Crystal, System, Functional, Remark, Distance from Ag to its nearest atom [Å]
an extra Ag atom in phosphosilicate glass with one P to eight Si, "charge -1, mean over cells' lowest sites", r²SCAN, this method missed its lab check; the glass is a bond-switching model, 2.23